DFT results

r2SCAN gives delafossite CuRhO₂ a mean on-site force constant Φ_ii of Cu of 174 N/m, a mean on-site force constant Φ_ii of Rh of 504 N/m and a mean on-site force constant Φ_ii of O of 281 N/m.
r2SCAN gives Mo₂CoB₂ in No. 71 a mean on-site force constant Φ_ii of Mo of 291 N/m, a mean on-site force constant Φ_ii of Co of 230 N/m and a mean on-site force constant Φ_ii of B of 198 N/m.
r2SCAN+rVV10 predicts that Tl₂TeI₂Cl₄ in No. 87 has a mean on-site force constant Φ_ii of Tl of 17 N/m, a mean on-site force constant Φ_ii of Te of 177 N/m, a mean on-site force constant Φ_ii of I of 47 N/m and a mean on-site force constant Φ_ii of Cl of 49 N/m.
r2SCAN predicts that Ho₂Te₄O₁₁ in No. 15 has a mean on-site force constant Φ_ii of Ho of 214 N/m, a mean on-site force constant Φ_ii of Te of 465 N/m and a mean on-site force constant Φ_ii of O of 206 N/m.
r2SCAN gives Mn₃SnN antiperovskite a mean on-site force constant Φ_ii of Mn of 121 N/m, a mean on-site force constant Φ_ii of Sn of 121 N/m and a mean on-site force constant Φ_ii of N of 169 N/m.
r2SCAN+U gives Ba₂MnO₃ in No. 15 a mean on-site force constant Φ_ii of Ba of 98 N/m, a mean on-site force constant Φ_ii of Mn of 184 N/m and a mean on-site force constant Φ_ii of O of 103 N/m.
r2SCAN gives AgInS2 in R-3m a mean on-site force constant Φ_ii of Ag of 29 N/m, a mean on-site force constant Φ_ii of In of 112 N/m and a mean on-site force constant Φ_ii of S of 86 N/m.
r2SCAN+rVV10 gives Rb₃BP₂ in No. 15 a mean on-site force constant Φ_ii of Rb of 29 N/m, a mean on-site force constant Φ_ii of B of 294 N/m and a mean on-site force constant Φ_ii of P of 164 N/m.
r2SCAN gives olivine LiMgAsO₄ a mean on-site force constant Φ_ii of Li of 47 N/m, a mean on-site force constant Φ_ii of Mg of 156 N/m, a mean on-site force constant Φ_ii of As of 824 N/m and a mean on-site force constant Φ_ii of O of 270 N/m.
r2SCAN gives CaCu₂Ge₂ in No. 139 a mean on-site force constant Φ_ii of Ca of 71 N/m, a mean on-site force constant Φ_ii of Cu of 82 N/m and a mean on-site force constant Φ_ii of Ge of 136 N/m.
r2SCAN predicts that BaSrZnN2 in I4mm has a mean on-site force constant Φ_ii of Ba of 99 N/m, a mean on-site force constant Φ_ii of Sr of 74 N/m, a mean on-site force constant Φ_ii of Zn of 229 N/m and a mean on-site force constant Φ_ii of N of 143 N/m.
r2SCAN predicts that SmScO3 in Pnma has a mean on-site force constant Φ_ii of Sm of 216 N/m, a mean on-site force constant Φ_ii of Sc of 274 N/m and a mean on-site force constant Φ_ii of O of 171 N/m.
r2SCAN gives β-MoSi₂ in No. 180 a mean on-site force constant Φ_ii of Mo of 327 N/m and a mean on-site force constant Φ_ii of Si of 183 N/m.
r2SCAN gives Sr₄Cu₂O₇ in No. 14 a mean on-site force constant Φ_ii of Sr of 124 N/m, a mean on-site force constant Φ_ii of Cu of 359 N/m and a mean on-site force constant Φ_ii of O of 151 N/m.
r2SCAN+U gives CaFe4O6 in Cmcm a mean on-site force constant Φ_ii of Ca of 145 N/m, a mean on-site force constant Φ_ii of Fe of 191 N/m and a mean on-site force constant Φ_ii of O of 160 N/m.
r2SCAN gives CuNb2O6 in P-1 a mean on-site force constant Φ_ii of Cu of 187 N/m, a mean on-site force constant Φ_ii of Nb of 557 N/m and a mean on-site force constant Φ_ii of O of 236 N/m.
r2SCAN predicts that AlCr₄S₈ in No. 216 has a mean on-site force constant Φ_ii of Al of 179 N/m, a mean on-site force constant Φ_ii of Cr of 155 N/m and a mean on-site force constant Φ_ii of S of 139 N/m.
r2SCAN predicts that ScTaO₄ in No. 14 has a mean on-site force constant Φ_ii of Sc of 227 N/m, a mean on-site force constant Φ_ii of Ta of 460 N/m and a mean on-site force constant Φ_ii of O of 221 N/m.
r2SCAN gives Na₃MoO₄Cl in No. 129 a mean on-site force constant Φ_ii of Na of 48 N/m, a mean on-site force constant Φ_ii of Mo of 979 N/m, a mean on-site force constant Φ_ii of O of 249 N/m and a mean on-site force constant Φ_ii of Cl of 59 N/m.
r2SCAN+U gives ZnMn(CO3)2 in R-3 a mean on-site force constant Φ_ii of Zn of 127 N/m, a mean on-site force constant Φ_ii of Mn of 132 N/m, a mean on-site force constant Φ_ii of C of 895 N/m and a mean on-site force constant Φ_ii of O of 400 N/m.
r2SCAN predicts that Ba₂Zn₂AsPO in No. 8 has a mean on-site force constant Φ_ii of Ba of 70 N/m, a mean on-site force constant Φ_ii of Zn of 94 N/m, a mean on-site force constant Φ_ii of As of 110 N/m, a mean on-site force constant Φ_ii of P of 107 N/m and a mean on-site force constant Φ_ii of O of 81 N/m.
r2SCAN gives Sr₂P₂S₆ in No. 14 a mean on-site force constant Φ_ii of Sr of 61 N/m, a mean on-site force constant Φ_ii of P of 395 N/m and a mean on-site force constant Φ_ii of S of 146 N/m.
r2SCAN predicts that YHf₂F₁₁ in No. 72 has a mean on-site force constant Φ_ii of Y of 240 N/m, a mean on-site force constant Φ_ii of Hf of 496 N/m and a mean on-site force constant Φ_ii of F of 133 N/m.
r2SCAN gives Th6Mn23-type Hf₆Co₂₃ a mean on-site force constant Φ_ii of Hf of 133 N/m and a mean on-site force constant Φ_ii of Co of 173 N/m.
r2SCAN+rVV10 predicts that Ba₂MnS₃ in No. 62 has a mean on-site force constant Φ_ii of Ba of 78 N/m, a mean on-site force constant Φ_ii of Mn of 111 N/m and a mean on-site force constant Φ_ii of S of 87 N/m.
r2SCAN+U predicts that CoCrF6 in P-1 has a mean on-site force constant Φ_ii of Co of 327 N/m, a mean on-site force constant Φ_ii of Cr of 422 N/m and a mean on-site force constant Φ_ii of F of 138 N/m.
r2SCAN+U predicts that fresnoite-type Rb₂V₃O₈ has a mean on-site force constant Φ_ii of Rb of 34 N/m, a mean on-site force constant Φ_ii of V of 718 N/m and a mean on-site force constant Φ_ii of O of 252 N/m.
r2SCAN+U predicts that MgZnNiF₆ in No. 163 has a mean on-site force constant Φ_ii of Mg of 203 N/m, a mean on-site force constant Φ_ii of Zn of 188 N/m, a mean on-site force constant Φ_ii of Ni of 204 N/m and a mean on-site force constant Φ_ii of F of 122 N/m.
r2SCAN gives Gd₂VO₄(AsO₄) in No. 119 a mean on-site force constant Φ_ii of Gd of 215 N/m, a mean on-site force constant Φ_ii of V of 817 N/m, a mean on-site force constant Φ_ii of As of 789 N/m and a mean on-site force constant Φ_ii of O of 250 N/m.
r2SCAN+rVV10 predicts that MgCd₃Te₄ in No. 38 has a mean on-site force constant Φ_ii of Mg of 79 N/m, a mean on-site force constant Φ_ii of Cd of 77 N/m and a mean on-site force constant Φ_ii of Te of 103 N/m.
r2SCAN+rVV10 gives Cd₂Sn₂SbAs₃ in No. 5 a mean on-site force constant Φ_ii of Cd of 85 N/m, a mean on-site force constant Φ_ii of Sn of 154 N/m, a mean on-site force constant Φ_ii of Sb of 135 N/m and a mean on-site force constant Φ_ii of As of 139 N/m.
r2SCAN gives BaMgO₂ in No. 63 a mean on-site force constant Φ_ii of Ba of 109 N/m, a mean on-site force constant Φ_ii of Mg of 215 N/m and a mean on-site force constant Φ_ii of O of 137 N/m.